Task: estimate the DFT-r2SCAN result for silicon-doped AlSb (F-43m) with a dopant concentration of 2.7×10²⁰ atoms/cm³ (1.56% of the aluminum replaced) (periodic array of neutral dopants, at the undoped r2SCAN+rVV10 lattice, site symmetry -43m) (remark: not checked against measurements).
Answer: mean Si nearest-neighbour bond length 2.661 angstrom, deviation of the silicon position from the ideal site 0.00 angstrom and mean nearest-neighbour distance at the substitution site in the pristine host 2.667 angstrom